Computed values

DFT-PBEsol predicts that orthorhombic ReRu (Pmma) has a logarithmically averaged phonon energy ħω_log of 20.4 meV, a λ_L (clean limit) of 34 nm, a coherence length ξ of the defect-free superconductor of 363 nm, a superconducting gap anisotropy on the Fermi surface of 62 % and a product λ⟨ω²⟩ of EPC constant and mean square phonon frequency of 235 meV².